Computed values

- rock-salt Al<sub>0.67</sub>Sc<sub>0.33</sub>N co-doped with 8.33 at.% Mg and 8.33 at.% Ti (cation basis), stress-free, one quasi-random Al24Sc16Ti4Mg4N48 cell: r2SCAN meta-GGA (remark: the same calculation in HSE06 missed its lab check) calculated bandgap (counting any defect levels) 0.9 eV